Computed values

hexagonal TaSi<sub>2</sub> (space group P6<sub>2</sub>22), C bound to the Si vacancy, C coordination: 5 Si + 5 Ta
functional: DFT-r2SCAN
remark: not checked against measurements
interstitial C–vacancy binding energy without zero-point correction (positive = attractive): 1.99 eV
vacancy trapping energy of interstitial carbon with zero-point correction (positive when trapping is favorable): 2.08 eV

Hf (space group P63/mmc), C trapped at a vacancy, C next to 6 Hf
functional: RPBE on rescaled r2SCAN geometries
remark: not checked against measurements; a site further from the vacancy may bind it more
interstitial C–vacancy binding energy without zero-point correction (positive = attractive): -0.06 eV
C–vacancy binding energy (relative to interstitial C, positive for attraction, with r2SCAN ZPE correction): -0.06 eV

IrO2 (space group P42/mnm), C trapped at a vacancy of Ir, C next to 3 O
functional: PBEsol on rescaled r2SCAN geometries
remark: not checked against measurements
interstitial C–vacancy binding energy without zero-point correction (positive = attractive): 4.44 eV
C–vacancy binding energy (relative to interstitial C, positive for attraction, with r2SCAN ZPE correction): 4.41 eV

trigonal Ta<sub>2</sub>N (space group P-31m), C bound to the N vacancy, energetically preferred N site, 6 Ta in the coordination shell of C
functional: r2SCAN+rVV10 on rescaled r2SCAN geometries
remark: not checked against measurements; the lowest interstitial has a host atom off its site, which may take a high barrier to reach; in the undisturbed crystal it would dissolve less, bind to vacancies more strongly and perhaps move faster
interstitial C–vacancy binding energy without zero-point correction (positive = attractive): 2.25 eV
C–vacancy binding energy (relative to interstitial C, positive for attraction, with r2SCAN ZPE correction): 2.25 eV

hexagonal Ti<sub>2</sub>AlN (space group P6<sub>3</sub>/mmc), C bound to the Ti vacancy, C coordination: 3 Al + 3 Ti
functional: RPBE on rescaled r2SCAN geometries
remark: not checked against measurements; the lowest interstitial has a host atom off its site, which may take a high barrier to reach; in the undisturbed crystal it would dissolve less, bind to vacancies more strongly and perhaps move faster; a site further from the vacancy may bind it more
interstitial C–vacancy binding energy without zero-point correction (positive = attractive): -0.66 eV
C–vacancy binding energy (relative to interstitial C, positive for attraction, with r2SCAN ZPE correction): -0.65 eV

hexagonal Pd<sub>2</sub>Si (space group P-62m), C bound to the Si vacancy, energetically preferred Si site, 6 Pd in the coordination shell of C
functional: r2SCAN+rVV10 on rescaled r2SCAN geometries
remark: not checked against measurements
interstitial C–vacancy binding energy without zero-point correction (positive = attractive): 0.74 eV
C–vacancy binding energy (relative to interstitial C, positive for attraction, with r2SCAN ZPE correction): 0.77 eV